Calculated properties

With evGW0@r2SCAN, we obtain for C₂H₃AuClN [P2₁/m, no. 11] (at 2 GPa) a calculated bandgap of 5.3 eV.
Calculations on Be₂Hg₂ZnTe₅ [I4̄m2, no. 119] with mTASK yield an orientationally averaged effective hole mass (harmonic average) of 0.253 m_e.